First-principles data

Calculations on a neutral Sc vacancy (V(Sc)) (next to 2 B, 2 Br and 2 Cl) in Sc4BBrCl4 in C2/m (30-atom cell) with r2SCAN yield an electronic DOS in a window of about ±0.4 eV centered on the Fermi energy of 0.324 states/eV per atom.